DFT results

Crystal	Space group	System	Theory	Remark	Result
ZnNiPdSr	#160	-	HSE12	-	density of states within about 0.4 eV of the Fermi level 0.296 states/eV per atom
CoFe6Si	#123	Si-site Sb (SbSi), 1 in 4	DFT-PBEsol	-	lattice constant a 3.977 Å; lattice constant c 5.598 Å; mean distance from the doped site to its 8 nearest neighbours 2.514 Å; change in volume per atom 2.687 %
Cu2IrMg4	#166	(0001) face, 7.0 Å film	MACE-MPA-0 (machine-learned potential)	-	surface energy 0.81 J/m2
CrMo2Nb3N6	#12	-	PET-OMat-S (machine-learned potential)	not the ground state	bulk modulus 285 GPa
ScNiSn	F-43m	(110) surface, 8.6 Å film	DFT (LDA)	-	work function 3.67 eV
HfInAgS3	#63	(010) face, 15.0 Å film	rMS-RPBEl	-	computed smallest direct gap 0.739 eV
Sn2Ag4Ba3	#12	(010) face, 4.8 Å film	DFT-PBEsol	-	mean distance to the nearest neighbour 2.875 Å; distance between the film's outermost nuclei 2.776 Å; shortest distance between two atoms 2.647 Å
WNb4TiC4	#2	Ti-site Hf (HfTi), 1 in 4	DFT (LDA)	-	density of states within about 0.4 eV of the Fermi level 0.432 states/eV per atom